Simulation summary

- RhRu (R-3m), neutral Ru vacancy (VRu), 32-atom cell: PBE average DOS within approximately ±0.4 eV of the Fermi level 1.195 states/eV per atom
- Sn<sub>2</sub>GeTe<sub>2</sub>Se<sub>4</sub>, two-dimensional crystal: r²SCAN average DOS within approximately ±0.4 eV of the Fermi level 0.271 states/eV per atom
- WTaSe2Te2 (P3m1): optB88-vdW average DOS within approximately ±0.4 eV of the Fermi level 0.418 states/eV per atom
- AlRe<sub>2</sub> (I4/mmm): PBEsol average DOS within approximately ±0.4 eV of the Fermi level 0.429 states/eV per atom
- HfTiGe<sub>2</sub>Si<sub>2</sub> (F222): PBEsol average DOS within approximately ±0.4 eV of the Fermi level 0.341 states/eV per atom
- Al<sub>4</sub>HfBa (F-43m), Hf-site Zr (ZrHf), 1 in 4: AM05 average DOS within approximately ±0.4 eV of the Fermi level 0.614 states/eV per atom
- MoN (P6<sub>3</sub>/mmc), Mo-site Sb (SbMo) (site 2 of 2), 1 in 16: PBE average DOS within approximately ±0.4 eV of the Fermi level 0.428 states/eV per atom
- AuCd-type PtMo: r²SCAN average DOS within approximately ±0.4 eV of the Fermi level 0.620 states/eV per atom